With r²SCAN, we obtain for In2Cu (space group P4/nmm, no. 129) a formation energy of 0.0 eV per atom. With r²SCAN+rVV10, we obtain for SrCd5O6 (space group C2/m) an electron effective mass of 0.21 electron masses. Calculations on PbCd2S2Te (space group Imm2, no. 44) with PBEsol (remark: doubtful: it relaxed to a cell whose proportions differ from the given one's by over 8%) yield a volume of 28 Å³ per atom. Calculations on SnCa2Ba3S6 (space group C2, no. 5) with PBEsol yield a bulk modulus of 48 GPa. Calculations on triclinic V2Mg2O7 (-3% (010) biaxial strain) with r²SCAN yield a longest distance from O to its first shell of neighbours of 1.812 Å and a strain normal to the (010) plane of 2.289 %. Calculations on CdHg4Se5 (space group I-4) with PBEsol yield an elastic constant C44 of 22.03 GPa, a Poisson's ratio (Hill average) of 0.372, a longitudinal speed of sound in a polycrystal of 3.057 km/s, a transverse speed of sound in a polycrystal of 1.381 km/s and an elastic Debye temperature of 151.4 K. Calculations on N2SeS2O2 (space group C2/c, no. 15) (P = 2 GPa) with DD-RSH-CAM yield a calculated band gap of 2.9 eV. Calculations on TlScK2I6 (space group R3, no. 146) with PBEsol yield an electron effective mass of 1.03 electron masses. With r²SCAN+SOC, we obtain for Zr2Sn (space group I4/mcm) a density of states within about 0.2 eV of the Fermi level of 0.450 states/eV per atom. With r²SCAN, we obtain for SnPtYLi (space group F-43m, no. 216) a hole mass (harmonic mean over directions) of 0.234 m_e. With HSE06, we obtain for LaCaAuAg (space group F-43m) (remark: without LO-TO splitting) a highest zone-center phonon of 170 cm⁻¹. Calculations on Ga4V2Hf (space group I4/mmm, no. 139) with PBEsol yield a formation energy of -0.4 eV per atom. Calculations on Rh3NiRu4P4 (space group P-43m, no. 215) with HSE06 (remark: doubtful) yield a density of states within about 0.4 eV of the Fermi level of 0.469 states/eV per atom. Calculations on Si3CGe2 (space group I-4m2, no. 119) (-1.2% [110] uniaxial strain) with GFN1-xTB (tight binding) (remark: without LO-TO splitting) yield a highest zone-center phonon of 462 cm⁻¹. With r²SCAN, we obtain for AlGaIn6As8 (space group R3m, no. 160) (lattice parameters set to In6GaAlP8 values) a mean distance to the nearest neighbour of 2.485 Å and a mean distance from the As site to its 4 nearest neighbours of 2.513 Å. Calculations on Mg2CaSb2 (space group P-3m1, no. 164) (+0.5% [11-20] uniaxial strain) with revPBE0 yield a calculated band gap of 2.0 eV. With PBEsol, we obtain for AlGa2InAs4 (space group Amm2, no. 38) a volume of 24 Å³ per atom. Calculations on C2GeSi9 (space group P3m1, no. 156) with OFR2 yield a density of states within about 0.4 eV of the Fermi level of 0.105 states/eV per atom. With PBEsol, we obtain for GeSiN2O (space group Cm, no. 8) a calculated smallest direct gap of 3.923 eV. With PBEsol, we obtain for Hg2CdS2Se (space group Cmc21, no. 36) (remark: without LO-TO splitting) a highest zone-center phonon of 281 cm⁻¹. With rMS-RPBEl, we obtain for hexagonal diamond Si (space group P63/mmc) (-1.5% biaxial strain in the (0001) plane) an energy relative to the unstrained cell of 6.921 meV/atom and a mean in-plane stress, positive in tension of -3.691 GPa. With vdW-DF-cx, we obtain for AlTi3Co4 (space group Im-3m, no. 229) (lattice parameters set to Co4Ti3Fe values) a density of states within about 0.2 eV of the Fermi level of 0.928 states/eV per atom, a spin polarisation near the Fermi level of 21.02 % and a largest spin moment on one atom of 0.461 μB. With PBE0-1/3, we obtain for Mg4Se3O5 (space group R3, no. 146) a calculated band gap of 4.0 eV. With PET-OMat-S (machine-learned potential), we obtain for Cd4S3Te (space group Pmn21, no. 31) a bulk modulus of 48 GPa.